Simulation summary

## MoNb4Ta4 (110) in I4/mmm
r2SCAN meta-GGA results
work function: 4.69 eV